Computed values

La8CoNi2Rh (No. 10) by r²SCAN (remark: elastically unstable) -> stiffness matrix element C44 -1.2 GPa, stiffness matrix element C55 13.1 GPa, stiffness matrix element C66 21.5 GPa, stiffness matrix element C15 -3.0 GPa, stiffness matrix element C25 0.7 GPa, stiffness matrix element C35 1.2 GPa
BaTa2O6 (No. 12) by r²SCAN -> stiffness matrix element C44 43.1 GPa, stiffness matrix element C55 53.7 GPa, stiffness matrix element C66 45.4 GPa, stiffness matrix element C15 32.7 GPa, stiffness matrix element C25 19.4 GPa, stiffness matrix element C35 4.5 GPa
SrPd4In2Al (No. 166) by r²SCAN -> stiffness matrix element C11 151 GPa, stiffness matrix element C12 90.5 GPa, stiffness matrix element C13 49.4 GPa, stiffness matrix element C33 77.6 GPa, stiffness matrix element C44 26.1 GPa, stiffness matrix element C14 -4.4 GPa
Hf2NbGe (No. 123) by r²SCAN -> stiffness matrix element C11 181 GPa, stiffness matrix element C12 133 GPa, stiffness matrix element C13 91.4 GPa, stiffness matrix element C33 222 GPa, stiffness matrix element C44 72.2 GPa, stiffness matrix element C66 46.5 GPa
Sr7Re4O19 (No. 12) by r²SCAN -> stiffness matrix element C46 2.6 GPa
CuTeSeCl (P21/c) by r²SCAN+rVV10 -> stiffness matrix element C46 1.7 GPa
C11H11NO2 (No. 4) by r²SCAN+rVV10 -> stiffness matrix element C46 -1.5 GPa
C7H4O2ClF (No. 2) by r²SCAN+rVV10 -> stiffness matrix element C11 18.7 GPa, stiffness matrix element C12 6.0 GPa, stiffness matrix element C13 10.6 GPa, stiffness matrix element C22 50.0 GPa, stiffness matrix element C23 17.2 GPa, stiffness matrix element C33 29.4 GPa
Y6S5 (C2/m) by r²SCAN -> stiffness matrix element C46 17.5 GPa
CaIn2Bi5 (No. 139) by r²SCAN+rVV10 -> stiffness matrix element C11 50.3 GPa, stiffness matrix element C12 45.9 GPa, stiffness matrix element C13 45.9 GPa, stiffness matrix element C33 74.5 GPa, stiffness matrix element C44 11.8 GPa, stiffness matrix element C66 26.2 GPa
SnHPO4 (No. 14) by r²SCAN+rVV10 -> stiffness matrix element C11 91.3 GPa, stiffness matrix element C12 18.1 GPa, stiffness matrix element C13 38.9 GPa, stiffness matrix element C22 49.7 GPa, stiffness matrix element C23 4.8 GPa, stiffness matrix element C33 62.1 GPa
Ta2O3(SeO3)2 (P21/c) by r²SCAN -> stiffness matrix element C46 3.3 GPa
La3MgPd12 (No. 123) by r²SCAN -> stiffness matrix element C11 166 GPa, stiffness matrix element C12 96.9 GPa, stiffness matrix element C13 102 GPa, stiffness matrix element C33 164 GPa, stiffness matrix element C44 50.4 GPa, stiffness matrix element C66 45.9 GPa
Sc2MgSnC (No. 123) by r²SCAN -> stiffness matrix element C11 223 GPa, stiffness matrix element C12 37.4 GPa, stiffness matrix element C13 45.0 GPa, stiffness matrix element C33 185 GPa, stiffness matrix element C44 83.4 GPa, stiffness matrix element C66 85.0 GPa
Cu3MgV4O14 (No. 1) by r²SCAN -> stiffness matrix element C44 48.9 GPa, stiffness matrix element C55 47.4 GPa, stiffness matrix element C66 29.1 GPa, stiffness matrix element C14 0.2 GPa, stiffness matrix element C15 -11.0 GPa, stiffness matrix element C16 -23.2 GPa
Ba2AgAu (No. 11) by r²SCAN -> stiffness matrix element C46 0.3 GPa
Na2Mn2(C2O4)(SO3)2·2H2O (No. 15) by r²SCAN+U+rVV10 -> stiffness matrix element C44 19.6 GPa, stiffness matrix element C55 20.7 GPa, stiffness matrix element C66 11.7 GPa, stiffness matrix element C15 -1.2 GPa, stiffness matrix element C25 2.7 GPa, stiffness matrix element C35 -1.2 GPa
MgMn6As4 (No. 187) by r²SCAN -> stiffness matrix element C11 135 GPa, stiffness matrix element C12 31.2 GPa, stiffness matrix element C13 35.1 GPa, stiffness matrix element C33 120 GPa, stiffness matrix element C44 27.8 GPa
CaIrAl (Pnma) by r²SCAN -> stiffness matrix element C11 153 GPa, stiffness matrix element C12 62.0 GPa, stiffness matrix element C13 77.6 GPa, stiffness matrix element C22 129 GPa, stiffness matrix element C23 101 GPa, stiffness matrix element C33 130 GPa
SnH6C2OSF2 (No. 2) by r²SCAN+rVV10 -> stiffness matrix element C11 20.8 GPa, stiffness matrix element C12 8.5 GPa, stiffness matrix element C13 9.2 GPa, stiffness matrix element C22 24.5 GPa, stiffness matrix element C23 5.8 GPa, stiffness matrix element C33 22.3 GPa
YHf2Co3 (P4/mmm) by r²SCAN -> stiffness matrix element C11 236 GPa, stiffness matrix element C12 74.9 GPa, stiffness matrix element C13 64.7 GPa, stiffness matrix element C33 248 GPa, stiffness matrix element C44 64.1 GPa, stiffness matrix element C66 72.8 GPa
Y2MgZrO6 (P21/c) by r²SCAN -> stiffness matrix element C44 103 GPa, stiffness matrix element C55 77.3 GPa, stiffness matrix element C66 78.8 GPa, stiffness matrix element C15 -4.6 GPa, stiffness matrix element C25 11.5 GPa, stiffness matrix element C35 -16.1 GPa
Pt5Ge (C2/m) by r²SCAN -> stiffness matrix element C44 74.7 GPa, stiffness matrix element C55 48.0 GPa, stiffness matrix element C66 60.4 GPa, stiffness matrix element C15 0.2 GPa, stiffness matrix element C25 -2.7 GPa, stiffness matrix element C35 -1.4 GPa
Y6ZnSe5 (C2/m) by r²SCAN -> stiffness matrix element C11 131 GPa, stiffness matrix element C12 37.6 GPa, stiffness matrix element C13 52.4 GPa, stiffness matrix element C22 131 GPa, stiffness matrix element C23 52.2 GPa, stiffness matrix element C33 115 GPa